Calculated properties

With r2SCAN meta-GGA, we obtain for wurtzite-type GaN with lutetium substituted on 16.7% of the cation sites ((0001) film at +3% biaxial strain, one quasi-random Ga40Lu8N48 cell) (remark: not checked against measurements) an electromechanical coupling kt² of 10.8 %.
Calculations on wurtzite-structure GaN containing 8.33 at.% calcium and 8.33 at.% silicon relative to total cations ((0001) film at -2% biaxial strain, one quasi-random Ga40Ca4Si4N48 cell) with r²SCAN+rVV10 (remark: not checked against measurements) yield an electromechanical coupling kt² of 0.6 %.
With r²SCAN+rVV10, we obtain for wurtzite-structure AlN containing 8.33 at.% magnesium and 8.33 at.% titanium relative to total cations ((0001) film at 0% biaxial strain, one quasi-random Al40Mg4Ti4N48 cell) (remark: this method missed its lab check) an electromechanical coupling kt² of 10.0 %.
With HSE06 hybrid DFT, we obtain for wurtzite GaN with Li on 4.17% of the cation sites and Nb on 4.17% of the cation sites (stress-free, one quasi-random Ga44Li2Nb2N48 cell) (remark: not checked against measurements) an electromechanical coupling kt² of 1.9 %.
Calculations on wurtzite AlN doped with O (6.25% of anion sites), charge-compensated by cation vacancies (2.08% of cation sites) ((0001) film at +3% biaxial strain, Al47N45O3 cell) with r²SCAN+rVV10 (remark: this method missed its lab check) yield an electromechanical coupling kt² of 15.5 %.
Calculations on wurtzite AlN with Ca on 8.33% of the cation sites and Ti on 8.33% of the cation sites ((0001) film at +3% biaxial strain, one quasi-random Al40Ca4Ti4N48 cell) with r²SCAN+rVV10 (remark: this method missed its lab check) yield an electromechanical coupling kt² of 20.3 %.
Calculations on wurtzite-structure AlN alloyed with Sc at 16.7% cation-site occupancy, Sc atoms filling entire columns along c (stress-free, Al40Sc8N48 cell) with r2SCAN meta-GGA (remark: the same calculation in r2SCAN+rVV10 missed its lab check) yield an electromechanical coupling kt² of 11.4 %.
With HSE06 hybrid DFT, we obtain for wurtzite Al0.67Sc0.33N with Zn on 8.33% of the cation sites and Hf on 8.33% of the cation sites (stress-free, one quasi-random Al24Sc16Hf4Zn4N48 cell) (remark: the same calculation in r2SCAN+rVV10 missed its lab check; functionals disagree widely) an electromechanical coupling kt² of 31.0 %.
With GGA-PBEsol, we obtain for wurtzite-type GaN with gadolinium substituted on 16.7% of the cation sites ((0001) film at +2% biaxial strain, one quasi-random Ga40Gd8N48 cell) (remark: not checked against measurements) an electromechanical coupling kt² of 7.8 %.
With r2SCAN meta-GGA, we obtain for wurtzite GaN with Ca on 16.7% of the cation sites and Ti on 16.7% of the cation sites ((0001) film at +2% biaxial strain, one quasi-random Ga32Ca8Ti8N48 cell) (remark: not checked against measurements) an electromechanical coupling kt² of 6.8 %.
Calculations on hafnium-doped wurtzite GaN (12.5% of the cation sites) with 4.17% compensating cation vacancies (stress-free, one quasi-random Ga40Hf6N48 cell) with r²SCAN+rVV10 (remark: not checked against measurements) yield an electromechanical coupling kt² of 5.1 %.
Calculations on wurtzite-structure GaN containing 8.33 at.% lithium and 16.7 at.% hafnium relative to total cations (stress-free, one quasi-random Ga36Hf8Li4N48 cell) with GGA-PBEsol (remark: not checked against measurements) yield an electromechanical coupling kt² of 8.0 %.
Calculations on wurtzite AlN with Ca on 16.7% of the cation sites and Zr on 16.7% of the cation sites ((0001) film at 0% biaxial strain, one quasi-random Al32Ca8Zr8N48 cell) with GGA-PBEsol (remark: the same calculation in r2SCAN+rVV10 missed its lab check) yield an electromechanical coupling kt² of 12.9 %.
Calculations on wurtzite-structure AlN containing 8.33 at.% calcium and 8.33 at.% zirconium relative to total cations ((0001) film at +1% biaxial strain, one quasi-random Al40Ca4Zr4N48 cell) with r²SCAN+rVV10 (remark: this method missed its lab check) yield an electromechanical coupling kt² of 12.5 %.
With HSE06 hybrid DFT, we obtain for wurtzite-structure AlN containing 4.17 at.% magnesium and 4.17 at.% silicon relative to total cations (stress-free, one quasi-random Al44Mg2Si2N48 cell) (remark: the same calculation in r2SCAN+rVV10 missed its lab check) an electromechanical coupling kt² of 7.0 %.
With GGA-PBEsol, we obtain for wurtzite-structure AlN containing 16.7 at.% calcium and 16.7 at.% silicon relative to total cations ((0001) film at -2% biaxial strain, one quasi-random Al32Ca8Si8N48 cell) (remark: the same calculation in r2SCAN+rVV10 missed its lab check; functionals disagree widely) an electromechanical coupling kt² of 2.0 %.